First-principles data

According to DFT (r2SCAN), a pair of substitutional Co and Ti atoms on the Cu sublattice of cubic Cu in Fm-3m (108-site supercell, pair separation 2.48 Å, ideal site separation 2.53 Å, 4 common host neighbors, antiparallel spins) (remark: the functionals find different magnetic states; a lower filling of the d orbitals may be missing) has a magnetic moment of Co of 1.66 μB and a magnetic moment of Ti of 0.29 μB.